Simulation summary

Calculations on an added carbon atom in amorphous Ti$_{35}$Al$_{15}$N$_{50}$ (in one cell, at the highest saddle of the easiest endless path, with nearby atoms N 1.41, N 1.41, Ti 2.08, Ti 2.24, Ti 2.51 Å away, without zero-point energy) with r2SCAN meta-GGA (remark: not checked against measurements; the glass itself settled at a saddle, which makes this unsure; for H in metallic glasses such barriers are mostly above the measured ones; a learned potential made the glass) yield a permeation barrier per C atom with respect to diamond of 2.85 eV. With RPBE on rescaled r2SCAN geometries, we obtain for an added oxygen atom in amorphous Cu$_{50}$Zr$_{50}$ (in one cell, at the highest saddle of the easiest endless path, with nearby atoms Zr 2.11, Zr 2.13, Cu 2.17, Zr 2.28, Zr 2.38 Å away, without zero-point energy) (remark: not checked against measurements; for H in metallic glasses such barriers are mostly above the measured ones; a learned potential made the glass) an activation energy of permeability (per atom, from triplet-state O$_2$ gas) of -3.55 eV and an activation energy for diffusion Q$_d$ of 1.42 eV. Calculations on an added boron atom in amorphous W$_2$N (in one cell, at the highest saddle of the easiest endless path, with nearby atoms W 2.05, W 2.12, W 2.14, W 2.17, W 2.21 Å away, without zero-point energy) with PBEsol on rescaled r2SCAN geometries (remark: not checked against measurements; for H in metallic glasses such barriers are mostly above the measured ones; a learned potential made the glass) yield an E$_a$ for permeation per atom, referenced to α-rhombohedral B of 1.27 eV and an activation energy for diffusion Q$_d$ of 3.35 eV. With RPBE on rescaled r2SCAN geometries, we obtain for an added carbon atom in amorphous Mo$_2$C (one cell, rate-limiting saddle of the minimum-barrier percolation path, C at 1.41 Å, Mo at 2.02, 2.11, 2.22, 2.32 and 2.46 Å, without ZPE correction) (remark: not checked against measurements; exchange with the host's own atoms wasn't searched, and may be easier; for H in metallic glasses such barriers are mostly above the measured ones; a learned potential made the glass) a permeation barrier per C atom with respect to diamond of 2.26 eV. Calculations on an added hydrogen atom in amorphous W$_{64}$B$_{20}$N$_{16}$ (saddle point that sets the percolation threshold energy in one cell, nearby W at 1.74, 1.79 and 1.86 Å, not ZPE-corrected) with r2SCAN meta-GGA (remark: not checked against measurements; for H in metallic glasses such barriers are mostly above the measured ones; a learned potential made the glass) yield an overall activation barrier per atom for permeation from H$_2$ in the gas phase of 1.05 eV and an activation energy for diffusion Q$_d$ of 1.14 eV. Calculations on an added fluorine atom in amorphous WN (in one cell, at the highest saddle of the easiest endless path, with nearby atoms W 1.99, W 2.13, W 2.14, N 2.26, N 2.27 Å away, without zero-point energy) with r2SCAN meta-GGA (remark: not checked against measurements; a cell of the glass isn't fully settled; the settled glass's own saddles weren't calculated, which makes the barrier unsure; for H in metallic glasses such barriers are mostly above the measured ones; a learned potential made the glass) yield an overall activation barrier per atom for permeation from F$_2$ in the gas phase of -0.19 eV. Calculations on an extra O atom in amorphous Pd80Si20 (in one cell, at the highest saddle of the easiest endless path, with nearby atoms Pd 2.04, Pd 2.04, Pd 2.08, Pd 2.25 Å away, without zero-point energy) with RPBE on rescaled r2SCAN geometries (remark: not checked against measurements; for H in metallic glasses such barriers are mostly above the measured ones; a learned potential made the glass) yield an activation energy of permeability (per atom, from triplet-state O$_2$ gas) of 1.04 eV and an activation energy for diffusion Q$_d$ of 1.43 eV. With r2SCAN meta-GGA, we obtain for an added oxygen atom in amorphous W$_{64}$B$_{20}$N$_{16}$ (saddle point that sets the percolation threshold energy in one cell, nearby W at 1.97, 2.03 and 2.18 Å, not ZPE-corrected) (remark: not checked against measurements; an unconverged hop may be higher; for H in metallic glasses such barriers are mostly above the measured ones; a learned potential made the glass) an activation energy of permeability (per atom, from triplet-state O$_2$ gas) of -0.44 eV.